First-principles data

Crystal; Symmetry; System; Functional; Remark; Result
Sr2TiO4 in the Ruddlesden-Popper structure with 1 substitutional Pb on the Sr sublattice per 4-formula-unit cell; -; stress-free, space group Cm, the ideal Ruddlesden-Popper cell's axes a ≤ b; r2SCAN+rVV10; not checked against measurements; "lattice constant a 3.877 Å; unit cell parameter b 3.884 Å; unit cell parameter c 12.599 Å; formula unit volume Vfu 94.86 Å3; mean angle subtended at a shared anion by adjacent octahedral cations 178.0 degrees; largest absolute difference between a cell angle and 90° 0.5 degrees"
clean (110) surface of tungsten; -; "reaction SiH3(NiPr2) → SiH2(NiPr2)* + H* (SiH3(NiPr2) = (diisopropylamino)silane) at a full inhibitor layer of aniline (bound by aniline → C6H6N* + ½ H2; 2.0 per nm²), less one molecule per cell,, 1.48 nm² supercell"; r2SCAN+rVV10; other bonds change too; "transition-state Bader charge of the reacting W atom 0.15 e; transition-state Bader charge of the reacting Si atom 1.19 e; transition-state Bader charge of the reacting H atom -0.45 e"
monoclinic HfO2; P21/c; interstitial B, charge -2, spin 1/2, about C1 symmetry, nucleus: Hf with 7 O at 2.03 to 2.29 Å and 1 B at 2.55 Å, 2.55 Å from the atom with the most spin; HSE06 hybrid DFT; "hardly checked against measurements for such a metal; this charge is never the stable one; the orbital term is left out, and may be large; the isotropic part lacks core polarization"; "¹⁷⁷Hf principal hyperfine coupling constant (smallest in magnitude) 3.26 MHz; ¹⁷⁷Hf A-tensor eigenvalue of intermediate magnitude -6.11 MHz; largest-magnitude principal value of the ¹⁷⁷Hf hyperfine tensor -12.1 MHz"
(2×2)-O_hcp/Ru(0001) at θ_O = 0.25; -; "C atom (in C2H5Zn; bonded to 3 H and C) of the adsorbed product of the step ZnEt2 → ZnEt* + Et*, adsorbed at a surface density of 0.99 × 10¹⁴ per cm²"; RPBE ΔSCF on r2SCAN+rVV10 geometries; "its lab check passed, but had no case like this; the product may have lower forms; the hole is probably overscreened in this small cell"; carbon 1s electron binding energy below the Fermi level after calibration against a single experimental peak 284.37 eV
interstitial O in amorphous In-Ga-Zn oxide (In:Ga:Zn = 3:1:1); -; at a site where it rests at charge 0 as a peroxide ion, with O bonded to Zn at 1.96 Å, In at 2.22 Å, In at 2.26 Å, and O bonded to Ga at 2.03 Å, Zn at 2.05 Å, In at 2.59 Å; r2SCAN meta-GGA; "a learned potential made the glass; not checked against measurements, and a related check on crystals missed; a single hole may be bound too weakly; one site in one model; a lower form of another sort isn't counted"; "(0/-) CTL below the CBM 0.56 eV; (-/2-) CTL below the CBM 0.81 eV; (0/-) CTL above the VBM 0.63 eV; (-/2-) CTL above the VBM 0.38 eV"
Ti substituting for Si at the (011) twin boundary in C54 TiSi2; -; 0.88 solute atoms per nm², with a the shortest axis and c the longest; DFT (PBEsol); not checked against measurements; segregation energy relative to the equivalent site in bulk TiSi2 (negative if bound), most stable site -0.12 eV
Ta(NH)F adsorbed on the N-terminated (10-11) surface of ε-TaN; -; -; rev-vdW-DF2; -; "q_Bader(ads) -0.27 e; work-function difference between the surface with and without the adsorbate, one adsorbate per 1.12 nm² 0.22 eV; maximum harmonic vibrational wavenumber of the adsorbate 3332 1/cm"
amorphous Ga2O3; -; Ga atom (bonded to 5 O at 1.86 to 1.98 Å), defect-free, quenched sample 3; LAK on r2SCAN geometries; "such values missed their lab check; a learned potential made the glass"; ⁷¹Ga C_Q 9.9 MHz
gas-phase ion-pair formation e⁻ + MnCpF → MnF⁺ + Cp⁻ + e⁻; -; -; B2GP-PLYP-D3(BJ)//ωB97X-D3(BJ); not checked against measurements; thermodynamic energy threshold E_thr at 0 K 9.46 eV
one N atom replacing one O atom in a-InGaZnO4 cooled at a rate of 3 K ps⁻¹; -; charge +1, as N bonded to an O, with O bonded to In at 2.28 Å, In at 2.34 Å, In at 2.46 Å, and N bonded to Ga at 1.90 Å, Zn at 1.99 Å, In at 2.29 Å; r2SCAN meta-GGA; a learned potential made the glass; "O–N distance 1.526 Å; highest harmonic wavenumber of the defect with the host atoms frozen 745 1/cm; net atomic charge of that O from Bader analysis -0.90 e; net atomic charge of that N from Bader analysis -0.89 e"
an extra Mo atom in amorphous TiO2; -; charge +6, Fermi level at mid-gap, mean over cells' lowest sites; HSE06 on r2SCAN geometries; "not checked against measurements; a learned potential made the glass"; solution energy relative to a free Mo atom -10.75 eV
tetragonal (P42/nmc) ZrO2 with Y on 6.25% of the cation sites, compensating vacancies on 1.56% of the O sites and uncompensated vacancies on 1.56% of the O sites; -; stress-free, one quasi-random Zr30Y2O62 cell; DFT-LDA; the same calculation in r2SCAN+rVV10 missed its lab check; energy difference from the polar Pca2_1 phase, E − E(Pca2_1) -28.5 meV per formula unit